Relaxed structures from a DFT study of Sc on Ga's site at the perfect basal screw dislocation in GaN (P63mc)

They can include metastable forms and reference structures, such as a clean host or a free molecule. Learned potentials proposed many of the starting structures, and made any amorphous part.

The defect in the dipole's cell (Ga287N288Sc), relaxed in r2SCAN:
576
Lattice="16.6421 -15.5336 1.5917 16.5744 15.5336 -1.592 0 0 12.7345" pbc="T T T"
N 23.262 7.452 -0.68
Ga 10.364 8.084 -0.626
N 12.205 7.451 -0.473
Ga 21.426 8.095 -0.51
N 21.434 10.047 -0.493
Ga 12.207 10.671 -0.489
N 21.421 4.87 -0.389
Ga 12.219 5.5 -0.414
N 17.736 7.458 -0.403
Ga 15.896 8.091 -0.396
N 15.899 10.041 -0.402
Ga 17.738 10.68 -0.396
N 15.902 4.865 -0.307
Ga 17.738 5.508 -0.315
N 17.734 12.63 -0.324
Ga 15.896 13.265 -0.301
N 12.203 2.263 -0.179
Ga 21.35 2.914 -0.176
N 17.717 2.273 -0.119
Ga 15.887 2.915 -0.136
N 15.923 -0.319 0.144
Ga 17.752 0.326 0.124
N 21.416 -0.347 0.228
Ga 12.238 0.317 0.184
N 3.863 2.274 0.205
N 25.953 2.272 0.236
Ga 29.76 2.913 0.179
N 17.766 -2.906 0.329
Ga 15.927 -2.268 0.303
Ga 23.22 0.322 0.339
N 12.245 -2.918 0.39
Ga 21.447 -2.285 0.429
N 10.428 -0.325 0.379
Ga 10.412 -2.269 0.532
N 23.294 -2.89 0.632
Ga 7.611 2.903 0.56
N 7.614 4.853 0.61
Ga 26.047 5.484 0.61
N 10.405 -5.498 0.651
Ga 23.307 -4.846 0.657
N 27.01 -5.497 0.939
Ga 6.7 -4.85 0.938
Ga 24.201 8.087 0.886
N 6.69 -2.895 0.964
N 24.215 4.844 0.993
Ga 9.443 5.491 0.966
N 9.43 7.444 0.952
Ga 27.014 -2.262 1.056
Ga 24.153 2.893 1.137
N 20.497 7.462 1.098
Ga 13.133 8.088 1.126
N 13.136 10.037 1.108
Ga 20.504 10.68 1.115
N 28.847 -2.914 1.199
Ga 4.854 -2.272 1.174
N 27.024 -0.311 1.207
N 9.393 2.248 1.246
N 13.145 4.86 1.202
Ga 20.495 5.513 1.202
N 14.973 7.454 1.196
Ga 18.658 8.095 1.183
N 18.663 10.045 1.187
Ga 14.974 10.676 1.191
Ga 6.646 0.349 1.315
N 18.657 4.872 1.286
Ga 14.98 5.503 1.271
N 14.972 12.625 1.274
Ga 18.659 13.267 1.275
N 4.839 -0.32 1.387
N 32.538 -0.319 1.448
Ga 28.843 0.318 1.398
N 20.427 2.267 1.446
Ga 13.133 2.912 1.404
Ga 1.15 0.327 1.476
N 14.964 2.27 1.472
Ga 18.619 2.921 1.463
N 15.013 -13.266 1.714
Ga 18.684 -12.613 1.746
N 18.669 -0.322 1.747
Ga 14.996 0.321 1.718
N 28.795 2.265 1.742
N 13.172 -0.323 1.792
Ga 20.492 0.33 1.77
Ga 4.797 2.926 1.836
N 18.7 -10.662 1.906
Ga 15.021 -10.03 1.91
N 15.007 -2.91 1.91
Ga 18.685 -2.27 1.916
Ga 26.963 2.912 1.884
N 13.186 -10.674 1.971
Ga 20.537 -10.021 1.996
N 15.01 -8.081 1.987
Ga 18.695 -7.44 2.006
N 18.695 -5.491 2.001
Ga 15.009 -4.859 1.993
N 20.522 -2.91 2.024
Ga 13.169 -2.272 1.956
N 24.281 -0.316 2.045
Ga 9.445 0.318 1.962
N 6.591 2.241 2.023
N 20.535 -8.073 2.095
Ga 13.17 -7.446 2.054
N 13.171 -5.499 2.072
Ga 20.536 -4.859 2.077
N 9.462 -8.096 2.222
N 9.463 -2.906 2.165
Ga 24.242 -2.259 2.24
N 26.995 4.849 2.158
Ga 6.665 5.489 2.192
Ga 24.235 -7.447 2.302
N 24.241 -5.492 2.271
Ga 9.472 -4.856 2.255
N 7.634 -5.493 2.509
Ga 26.079 -4.855 2.518
Ga 7.64 -2.257 2.545
N 23.266 7.443 2.5
N 26.069 -2.903 2.608
N 10.388 4.851 2.598
Ga 23.266 5.491 2.599
Ga 10.365 8.084 2.557
N 12.205 7.451 2.71
Ga 21.429 8.092 2.673
N 21.435 10.045 2.69
Ga 12.209 10.67 2.695
N 3.922 -2.902 2.765
Ga 29.776 -2.27 2.815
N 7.687 -0.313 2.756
Ga 26.045 0.321 2.815
N 23.181 2.241 2.836
Ga 10.377 2.907 2.836
N 21.426 4.873 2.792
Ga 12.219 5.5 2.77
N 17.735 7.459 2.782
Ga 15.896 8.092 2.788
N 15.899 10.042 2.781
Ga 17.738 10.68 2.787
N 15.901 4.865 2.878
Ga 17.737 5.51 2.871
N 17.735 12.631 2.858
Ga 15.896 13.266 2.88
N 2.08 -0.317 3.041
N 29.781 -0.32 2.974
Ga 3.904 0.338 3.027
N 12.203 2.263 3.006
Ga 21.383 2.921 2.98
Ga 31.608 0.322 3.055
N 17.708 2.273 3.076
Ga 15.882 2.916 3.053
N 17.762 -13.26 3.315
Ga 15.932 -12.619 3.32
N 15.92 -0.32 3.33
Ga 17.747 0.326 3.312
Ga 29.737 2.913 3.349
N 21.437 -0.323 3.408
Ga 12.238 0.317 3.368
N 3.864 2.274 3.387
N 15.942 -10.669 3.489
Ga 17.777 -10.025 3.504
N 17.764 -2.905 3.516
Ga 15.925 -2.269 3.488
Ga 23.247 0.343 3.497
N 25.993 2.255 3.489
N 21.465 -10.657 3.589
Ga 12.253 -10.034 3.585
N 17.772 -8.076 3.591
Ga 15.932 -7.442 3.58
N 15.932 -5.493 3.586
Ga 17.771 -4.855 3.584
N 12.244 -2.919 3.574
Ga 21.456 -2.274 3.612
N 10.428 -0.324 3.563
N 12.24 -8.084 3.65
Ga 21.466 -7.443 3.702
N 21.469 -5.491 3.685
Ga 12.243 -4.866 3.669
Ga 10.412 -2.269 3.716
Ga 7.61 2.903 3.744
Ga 10.398 -7.453 3.802
N 10.404 -5.501 3.833
Ga 23.307 -4.85 3.842
N 23.295 -2.895 3.82
N 7.614 4.853 3.794
Ga 26.051 5.49 3.799
N 23.303 -8.09 3.872
N 27.011 -5.498 4.122
Ga 6.7 -4.848 4.122
N 6.69 -2.894 4.147
Ga 9.444 5.49 4.149
N 9.431 7.443 4.135
Ga 24.202 8.085 4.069
Ga 27.019 -2.267 4.241
N 24.224 4.855 4.178
Ga 24.215 2.906 4.275
N 20.499 7.461 4.281
Ga 13.133 8.087 4.309
N 13.137 10.035 4.291
Ga 20.504 10.679 4.298
N 28.852 -2.916 4.381
Ga 4.854 -2.271 4.357
N 27.035 -0.321 4.39
N 9.392 2.248 4.429
N 13.145 4.86 4.386
Ga 20.5 5.512 4.386
N 14.973 7.454 4.38
Ga 18.66 8.095 4.366
N 18.663 10.045 4.371
Ga 14.975 10.675 4.374
Ga 6.645 0.349 4.499
N 18.663 4.871 4.468
Ga 14.98 5.503 4.456
N 14.976 12.624 4.457
Ga 18.659 13.267 4.458
N 4.839 -0.32 4.571
N 32.539 -0.318 4.627
Ga 28.849 0.317 4.582
N 20.463 2.274 4.612
Ga 13.131 2.913 4.589
Ga 18.64 2.921 4.64
Ga 1.151 0.328 4.657
N 14.962 2.271 4.659
N 14.998 -13.263 4.89
Ga 18.685 -12.612 4.928
N 18.68 -0.317 4.928
Ga 14.995 0.322 4.904
N 28.817 2.263 4.933
N 13.171 -0.324 4.976
Ga 20.505 0.337 4.952
Ga 4.797 2.926 5.019
N 18.701 -10.662 5.089
Ga 15.016 -10.031 5.092
N 15.006 -2.909 5.095
Ga 13.168 -2.272 5.14
Ga 18.689 -2.267 5.099
Ga 9.444 0.319 5.146
Ga 26.993 2.911 5.088
N 13.181 -10.674 5.151
Ga 20.537 -10.021 5.179
N 15.008 -8.081 5.17
Ga 13.168 -7.447 5.236
Ga 18.696 -7.439 5.19
N 18.697 -5.489 5.184
Ga 15.008 -4.858 5.176
N 20.527 -2.903 5.205
N 24.29 -0.309 5.218
N 6.591 2.242 5.207
N 20.535 -8.073 5.279
N 13.171 -5.499 5.255
Ga 20.537 -4.855 5.26
N 9.463 -2.907 5.348
N 27.002 4.852 5.344
N 9.464 -8.091 5.408
Ga 9.472 -4.858 5.438
Ga 24.246 -2.255 5.421
Ga 6.664 5.489 5.376
Ga 24.236 -7.449 5.486
N 24.242 -5.494 5.455
N 7.634 -5.494 5.692
Ga 26.079 -4.857 5.701
Ga 7.64 -2.257 5.729
N 23.268 7.444 5.683
Ga 10.365 8.083 5.741
N 26.07 -2.906 5.791
N 10.388 4.851 5.782
Ga 23.274 5.491 5.783
N 3.922 -2.902 5.949
N 7.687 -0.313 5.94
N 12.206 7.451 5.894
Ga 21.431 8.091 5.857
N 21.435 10.045 5.874
Ga 12.211 10.667 5.878
Ga 29.781 -2.273 5.998
Ga 26.058 0.324 5.992
N 23.206 2.248 5.988
Ga 10.376 2.908 6.02
N 21.432 4.877 5.975
Ga 12.219 5.5 5.954
N 17.736 7.458 5.965
Ga 15.897 8.091 5.972
N 15.9 10.041 5.965
Ga 17.739 10.68 5.971
N 17.736 12.63 6.043
N 15.904 4.865 6.061
Ga 17.74 5.508 6.054
Ga 15.897 13.265 6.065
N 2.079 -0.316 6.224
N 29.792 -0.325 6.154
Ga 3.903 0.339 6.211
Ga 31.616 0.321 6.236
N 12.201 2.263 6.19
Ga 15.891 2.915 6.234
Ga 21.407 2.926 6.159
N 17.722 2.275 6.254
N 17.762 -13.26 6.494
Ga 15.932 -12.618 6.495
N 15.924 -0.318 6.512
Ga 17.753 0.328 6.494
Ga 29.766 2.916 6.526
N 21.448 -0.317 6.589
Ga 12.238 0.317 6.553
N 3.863 2.274 6.57
N 15.942 -10.668 6.669
Ga 17.777 -10.025 6.685
N 17.766 -2.903 6.698
Ga 15.927 -2.268 6.671
N 10.427 -0.324 6.747
Ga 23.257 0.354 6.668
N 26.012 2.252 6.678
N 21.465 -10.657 6.772
Ga 12.257 -10.031 6.769
N 12.242 -8.082 6.835
N 17.773 -8.075 6.774
Ga 15.933 -7.442 6.762
N 15.933 -5.492 6.769
Ga 17.772 -4.853 6.767
N 12.244 -2.918 6.758
Ga 21.461 -2.269 6.795
Ga 21.466 -7.442 6.885
N 21.47 -5.49 6.867
Ga 12.244 -4.865 6.853
Ga 10.412 -2.268 6.899
Ga 7.61 2.903 6.928
Ga 10.4 -7.45 6.987
N 10.404 -5.498 7.016
Ga 23.308 -4.848 7.025
N 23.298 -2.893 7.001
N 7.613 4.853 6.978
Ga 26.057 5.491 6.983
N 23.303 -8.09 7.056
Ga 24.203 8.09 7.25
N 27.012 -5.499 7.306
Ga 6.7 -4.848 7.305
N 6.69 -2.893 7.331
Ga 9.443 5.491 7.333
N 9.43 7.444 7.319
Ga 27.025 -2.271 7.421
N 24.229 4.856 7.361
Ga 4.854 -2.271 7.541
Ga 24.236 2.906 7.453
N 20.499 7.461 7.463
Ga 13.134 8.086 7.493
Ga 18.66 8.095 7.549
N 13.137 10.035 7.476
Ga 20.504 10.68 7.482
N 28.857 -2.92 7.564
N 27.052 -0.329 7.563
N 9.392 2.248 7.613
N 13.146 4.86 7.57
Ga 14.981 5.503 7.638
Ga 20.503 5.512 7.569
N 14.974 7.453 7.563
N 18.663 10.045 7.554
Ga 14.976 10.674 7.558
N 14.976 12.624 7.642
Ga 18.659 13.267 7.643
Ga 6.645 0.349 7.683
N 18.665 4.872 7.652
N 4.838 -0.319 7.755
N 32.54 -0.319 7.814
Ga 1.152 0.327 7.842
Ga 28.865 0.316 7.76
N 14.965 2.271 7.839
N 20.477 2.279 7.793
Ga 13.133 2.912 7.771
Ga 18.65 2.922 7.822
N 15.019 -13.264 8.071
Ga 18.683 -12.612 8.11
N 18.685 -0.315 8.109
Ga 14.997 0.322 8.086
Ga 20.509 0.342 8.132
N 28.859 2.26 8.102
N 13.173 -0.323 8.159
Ga 4.796 2.926 8.203
N 13.19 -10.671 8.333
N 18.7 -10.662 8.271
Ga 15.022 -10.028 8.275
N 15.007 -2.909 8.277
Ga 13.169 -2.272 8.323
Ga 18.691 -2.266 8.281
Ga 9.444 0.318 8.329
Ga 27.04 2.904 8.25
Ga 20.536 -10.021 8.362
N 15.012 -8.079 8.353
Ga 13.171 -7.445 8.419
Ga 18.696 -7.439 8.373
N 13.172 -5.497 8.438
N 18.698 -5.489 8.367
Ga 15.009 -4.858 8.359
Ga 20.538 -4.855 8.442
N 20.529 -2.903 8.385
N 24.305 -0.31 8.394
N 6.59 2.242 8.39
N 20.535 -8.073 8.461
N 9.463 -2.905 8.532
N 27.014 4.852 8.523
N 9.466 -8.088 8.592
N 24.242 -5.492 8.639
Ga 9.473 -4.855 8.621
Ga 24.252 -2.255 8.6
Ga 6.664 5.489 8.559
Ga 24.236 -7.447 8.67
N 7.636 -5.489 8.874
Ga 26.08 -4.857 8.885
Ga 7.64 -2.257 8.913
N 23.265 7.458 8.859
Ga 10.364 8.084 8.925
N 26.074 -2.906 8.973
N 10.388 4.851 8.966
Ga 23.275 5.503 8.961
Ga 21.429 8.095 9.039
N 3.922 -2.901 9.132
N 7.686 -0.313 9.124
Ga 12.219 5.5 9.137
N 12.205 7.451 9.078
N 17.736 7.458 9.148
N 15.899 10.041 9.149
N 21.434 10.048 9.058
Ga 12.21 10.667 9.062
Ga 29.78 -2.276 9.183
Ga 26.089 0.321 9.157
N 23.226 2.248 9.18
Ga 10.377 2.908 9.203
N 15.904 4.865 9.244
N 21.433 4.878 9.158
Ga 17.74 5.508 9.236
Ga 15.897 8.091 9.155
Ga 17.738 10.679 9.155
N 17.735 12.63 9.227
Ga 15.896 13.264 9.25
N 29.789 -0.327 9.343
Ga 21.423 2.926 9.346
N 2.078 -0.316 9.41
Ga 3.903 0.338 9.396
Ga 31.614 0.319 9.423
N 12.202 2.263 9.372
N 17.721 2.274 9.431
Ga 15.891 2.915 9.415
N 17.766 -13.26 9.68
Ga 15.937 -12.619 9.681
N 15.925 -0.318 9.695
Ga 12.238 0.317 9.736
Ga 17.755 0.327 9.676
Ga 29.771 2.911 9.712
N 21.444 -0.322 9.769
Ga 23.25 0.338 9.831
N 26.11 2.228 9.804
N 3.863 2.274 9.755
N 15.943 -10.669 9.853
Ga 17.778 -10.025 9.87
Ga 15.933 -7.441 9.946
N 12.245 -2.917 9.941
N 17.766 -2.904 9.88
Ga 15.928 -2.268 9.853
N 10.428 -0.324 9.93
N 21.465 -10.657 9.956
Ga 12.264 -10.029 9.951
N 12.246 -8.08 10.018
N 17.773 -8.076 9.957
N 15.934 -5.492 9.953
N 21.471 -5.49 10.049
Ga 12.245 -4.863 10.036
Ga 17.772 -4.854 9.95
Ga 21.459 -2.273 9.977
Ga 21.466 -7.442 10.068
Ga 10.412 -2.269 10.083
Ga 7.61 2.903 10.111
N 23.303 -8.09 10.24
Ga 10.404 -7.446 10.168
N 10.406 -5.495 10.199
Ga 23.309 -4.845 10.208
N 23.3 -2.888 10.183
N 7.613 4.853 10.161
Ga 26.058 5.502 10.155
Ga 24.202 8.08 10.433
N 27.011 -5.497 10.491
Ga 6.701 -4.85 10.49
N 6.69 -2.894 10.515
N 24.223 4.909 10.53
Ga 9.443 5.49 10.517
N 9.43 7.444 10.503
Ga 27.02 -2.272 10.608
N 20.499 7.46 10.647
N 28.854 -2.919 10.75
Ga 4.854 -2.272 10.724
N 14.973 7.454 10.747
Ga 13.133 8.087 10.677
Ga 18.66 8.094 10.733
N 13.136 10.036 10.661
N 18.663 10.045 10.738
Ga 14.975 10.674 10.742
Ga 20.503 10.681 10.665
N 27.039 -0.332 10.762
N 9.392 2.248 10.797
Sc 24.322 2.843 10.794
N 13.146 4.86 10.753
N 18.662 4.871 10.835
Ga 14.98 5.503 10.821
Ga 20.499 5.51 10.751
N 14.974 12.624 10.826
Ga 18.658 13.267 10.826
N 4.838 -0.32 10.939
Ga 6.645 0.349 10.867
Ga 28.855 0.305 10.949
N 32.538 -0.319 11
Ga 1.15 0.327 11.027
N 14.965 2.27 11.02
N 20.464 2.272 10.97
Ga 13.133 2.912 10.954
Ga 18.643 2.919 11.001
N 15.022 -13.266 11.259
Ga 18.684 -12.613 11.296
N 13.173 -0.323 11.342
N 18.681 -0.318 11.292
Ga 14.997 0.322 11.269
Ga 20.509 0.334 11.318
N 28.861 2.252 11.302
Ga 4.796 2.926 11.387
Ga 27.067 2.906 11.429
N 13.19 -10.676 11.519
N 18.7 -10.662 11.456
Ga 15.023 -10.03 11.46
Ga 20.537 -10.021 11.546
N 15.012 -8.08 11.538
Ga 15.01 -4.858 11.543
N 15.007 -2.909 11.46
Ga 13.169 -2.272 11.507
Ga 18.689 -2.268 11.464
Ga 9.444 0.319 11.513
N 20.535 -8.072 11.645
Ga 13.172 -7.444 11.603
Ga 18.695 -7.44 11.557
N 13.172 -5.497 11.623
N 18.696 -5.491 11.55
Ga 20.536 -4.859 11.624
N 20.525 -2.91 11.565
N 24.275 -0.285 11.593
N 6.591 2.241 11.574
N 9.463 -2.907 11.716
N 27.008 4.847 11.705
Ga 6.664 5.489 11.743
N 9.472 -8.081 11.773
N 24.24 -5.492 11.822
Ga 9.472 -4.858 11.806
Ga 24.242 -2.245 11.785
Ga 24.235 -7.448 11.853
N 7.635 -5.495 12.06
Ga 26.077 -4.854 12.069
Ga 7.64 -2.257 12.096
N 10.388 4.851 12.149
Ga 23.26 5.502 12.143
N 26.065 -2.901 12.159
N 3.921 -2.901 12.316
N 7.687 -0.313 12.307
Ga 29.778 -2.275 12.369
Ga 26.049 0.319 12.354
Ga 10.377 2.908 12.386
N 29.784 -0.326 12.531
N 23.093 2.18 12.49
N 2.079 -0.316 12.593
Ga 3.903 0.338 12.579
Ga 31.61 0.319 12.609
N 17.764 -13.26 12.866
Ga 15.934 -12.619 12.871
N 15.942 -10.67 13.04
N 21.465 -10.657 13.14
Ga 12.264 -10.029 13.135
Ga 17.777 -10.026 13.054
N 17.772 -8.077 13.141
Ga 15.933 -7.442 13.13
N 15.933 -5.493 13.137
Ga 17.772 -4.855 13.134
N 12.244 -8.082 13.202
N 21.468 -5.489 13.234
Ga 12.244 -4.865 13.221
Ga 21.466 -7.442 13.252
N 23.302 -8.09 13.423
Ga 10.401 -7.449 13.354
